Zn3Al2 [P21/m]
functional: r²SCAN
C11: 160 GPa
C12: 44.0 GPa
C13: 62.1 GPa
C22: 179 GPa
C23: 47.0 GPa
C33: 159 GPa